First-principles data

1. Mn2CoSn (F-43m), +2.4% uniaxial strain along [111]: optB88-vdW near-Fermi-level density of states (DOS, window half-width ≈ 0.2 eV) 1.332 states/eV per atom, average Fermi velocity 2.075 10⁵ m/s, spin polarization near the Fermi level -56.67 %, highest spin magnetic moment among all atomic sites 3.171 μB
2. NiAs-type NbS (P63/mmc), -1.5% biaxial strain in the (10-10) plane: vdW-DF3-opt1 near-Fermi-level density of states (DOS, window half-width ≈ 0.2 eV) 0.633 states/eV per atom, average Fermi velocity 5.319 10⁵ m/s, E_strained − E_unstrained 5.940 meV atom⁻¹, average in-plane stress (tensile positive) -4.556 GPa
3. La2Cu3Ge (Pmm2): PBEsol near-Fermi-level density of states (DOS, window half-width ≈ 0.2 eV) 0.643 states/eV per atom, Voigt–Reuss–Hill shear modulus 21.24 GPa, Hill Young's modulus E_H 58.44 GPa, direction-averaged ω_p 3.086 eV, direction-averaged resistivity scaling figure of merit (ρ_0λ) 19.50 10⁻¹⁶ Ω m², VRH Poisson's ratio 0.376
4. Au4Si (Im-3m, cubic): HSE06 near-Fermi-level density of states (DOS, window half-width ≈ 0.2 eV) 0.243 states/eV per atom
5. Cu2CdPbS2Te2 (Fmm2, orthorhombic), at a pressure of 2 GPa: LDA near-Fermi-level density of states (DOS, window half-width ≈ 0.2 eV) 0.313 states/eV per atom
6. tin diselenide (SnSe2) (P63/mmc, hexagonal): HISS+SOC near-Fermi-level density of states (DOS, window half-width ≈ 0.2 eV) 0.256 states/eV per atom
7. LaTiBN (P4/nmm, tetragonal): r2SCAN near-Fermi-level density of states (DOS, window half-width ≈ 0.2 eV) 0.484 states/eV per atom, spin polarization near the Fermi level -22.88 %, highest spin magnetic moment among all atomic sites 1.044 μB
8. Zr3SSeTe4 (P3m1, trigonal), (0001)-plane biaxial strain: +2%: HSE06 near-Fermi-level density of states (DOS, window half-width ≈ 0.2 eV) 0.071 states/eV per atom
9. Ru3Al5 (P2/m, monoclinic): HSE06 near-Fermi-level density of states (DOS, window half-width ≈ 0.2 eV) 0.323 states/eV per atom, Voigt–Reuss–Hill shear modulus 64.77 GPa, Hill Young's modulus E_H 167.0 GPa, VRH Poisson's ratio 0.289, polycrystalline longitudinal elastic wave velocity v_l 6.047 km/s, S-wave velocity of the polycrystalline material 3.292 km/s
10. CaPdAgSi2 (I-4m2, tetragonal): MS2 near-Fermi-level density of states (DOS, window half-width ≈ 0.2 eV) 0.437 states/eV per atom
11. InCuSb (F-43m, cubic): PBEsol (remark: doubtful) near-Fermi-level density of states (DOS, window half-width ≈ 0.2 eV) 0.437 states/eV per atom, average Fermi velocity 9.783 10⁵ m/s
12. LuZn2In (Fm-3m, cubic): PBEsol near-Fermi-level density of states (DOS, window half-width ≈ 0.2 eV) 0.228 states/eV per atom, average Fermi velocity 5.986 10⁵ m/s, Voigt–Reuss–Hill shear modulus 24.08 GPa, Hill Young's modulus E_H 65.12 GPa, elastic stiffness constant C11 97.63 GPa, elastic stiffness constant C12 61.33 GPa
13. Zr2TiN (Immm): mBEEF near-Fermi-level density of states (DOS, window half-width ≈ 0.2 eV) 0.672 states/eV per atom, average Fermi velocity 3.135 10⁵ m/s
14. Lu2N (R-3m, rhombohedral), constrained to the Y2N lattice: r²SCAN+D3(BJ) near-Fermi-level density of states (DOS, window half-width ≈ 0.2 eV) 0.764 states/eV per atom
15. TiNiP (P63/mmc, hexagonal): HSE06 near-Fermi-level density of states (DOS, window half-width ≈ 0.2 eV) 0.481 states/eV per atom, Voigt–Reuss–Hill shear modulus 91.62 GPa, Hill Young's modulus E_H 236.8 GPa, elastic stiffness constant C11 370.0 GPa, elastic stiffness constant C12 206.3 GPa, elastic stiffness constant C13 97.59 GPa
16. ScRhNiZn (F-43m, cubic): PBEsol near-Fermi-level density of states (DOS, window half-width ≈ 0.2 eV) 0.535 states/eV per atom, average Fermi velocity 3.425 10⁵ m/s, Voigt–Reuss–Hill shear modulus 36.93 GPa, Hill Young's modulus E_H 102.7 GPa, elastic stiffness constant C11 171.1 GPa, elastic stiffness constant C12 148.8 GPa
17. Ta2TiW3 (Cmmm, orthorhombic): PBEsol near-Fermi-level density of states (DOS, window half-width ≈ 0.2 eV) 1.009 states/eV per atom, Voigt–Reuss–Hill shear modulus 74.48 GPa, Hill Young's modulus E_H 202.7 GPa, direction-averaged ω_p 6.947 eV, direction-averaged resistivity scaling figure of merit (ρ_0λ) 6.293 10⁻¹⁶ Ω m², VRH Poisson's ratio 0.361
18. ScGeS (P4/nmm): PBEsol near-Fermi-level density of states (DOS, window half-width ≈ 0.2 eV) 0.326 states/eV per atom, Voigt–Reuss–Hill shear modulus 60.10 GPa, Hill Young's modulus E_H 148.8 GPa, elastic stiffness constant C11 203.1 GPa, elastic stiffness constant C12 64.67 GPa, elastic stiffness constant C13 37.87 GPa
19. Ca2MgPd2 (Immm, orthorhombic), (001)-plane biaxial strain: +2.4%: HSEsol near-Fermi-level density of states (DOS, window half-width ≈ 0.2 eV) 0.355 states/eV per atom, E_strained − E_unstrained 8.773 meV atom⁻¹, average in-plane stress (tensile positive) 2.670 GPa
20. WMnMoAl (F-43m), on the lattice of WMnFeAl: LDA near-Fermi-level density of states (DOS, window half-width ≈ 0.2 eV) 0.964 states/eV per atom, average Fermi velocity 3.398 10⁵ m/s, highest spin magnetic moment among all atomic sites 0.000 μB
21. Si7C (P-4m2, tetragonal), (001)-plane biaxial strain: +1%, cell clamped out of plane: WC near-Fermi-level density of states (DOS, window half-width ≈ 0.2 eV) 0.043 states/eV per atom
22. InAuSn (I4/mmm): PBEsol near-Fermi-level density of states (DOS, window half-width ≈ 0.2 eV) 0.440 states/eV per atom, elastic stiffness constant C11 93.35 GPa, elastic stiffness constant C12 67.96 GPa, elastic stiffness constant C13 61.50 GPa, elastic stiffness constant C33 99.38 GPa, elastic stiffness constant C44 -1.12 GPa
23. Sc2PtAg (P4/mmm, tetragonal): LDA (VWN) (remark: doubtful) near-Fermi-level density of states (DOS, window half-width ≈ 0.2 eV) 0.765 states/eV per atom
24. Ti2ZnIn (P4/mmm): PBEsol near-Fermi-level density of states (DOS, window half-width ≈ 0.2 eV) 0.989 states/eV per atom, average Fermi velocity 3.183 10⁵ m/s, Voigt–Reuss–Hill shear modulus 53.36 GPa, Hill Young's modulus E_H 138.7 GPa, elastic stiffness constant C11 161.7 GPa, elastic stiffness constant C12 79.32 GPa
25. CaNbP (P4/nmm, tetragonal): HSE06 near-Fermi-level density of states (DOS, window half-width ≈ 0.2 eV) 0.638 states/eV per atom
26. Zr2VAl3 (R-3m, rhombohedral): HSE06 near-Fermi-level density of states (DOS, window half-width ≈ 0.2 eV) 0.415 states/eV per atom, spin polarization near the Fermi level 12.65 %, Voigt–Reuss–Hill shear modulus 96.52 GPa, Hill Young's modulus E_H 226.4 GPa, elastic stiffness constant C11 235.1 GPa, elastic stiffness constant C12 50.59 GPa
27. Sr2ZnSi3 (Cm, monoclinic), constrained to the Sr2ZnAl3 lattice: r2SCAN (remark: doubtful: a control may not isolate what it is meant to, or may not be quite as described) near-Fermi-level density of states (DOS, window half-width ≈ 0.2 eV) 0.397 states/eV per atom
28. ScPd4ZnGa2 (P4/mmm, tetragonal): OFR2 near-Fermi-level density of states (DOS, window half-width ≈ 0.2 eV) 0.485 states/eV per atom
29. Ta8MnMo (P-1), at 10 GPa: r²SCAN+SOC near-Fermi-level density of states (DOS, window half-width ≈ 0.2 eV) 0.855 states/eV per atom
30. ordered Ta0.5Nb0.5Pd2 (Pmmm, orthorhombic): TM near-Fermi-level density of states (DOS, window half-width ≈ 0.2 eV) 0.636 states/eV per atom
31. WNbC (P-3m1, trigonal): MS1 near-Fermi-level density of states (DOS, window half-width ≈ 0.2 eV) 0.370 states/eV per atom
32. MgLa2Y (P4mm, tetragonal), (001)-plane biaxial strain: +0.8%: r2SCAN near-Fermi-level density of states (DOS, window half-width ≈ 0.2 eV) 1.272 states/eV per atom, average Fermi velocity 2.873 10⁵ m/s, E_strained − E_unstrained 0.303 meV atom⁻¹, average in-plane stress (tensile positive) 0.222 GPa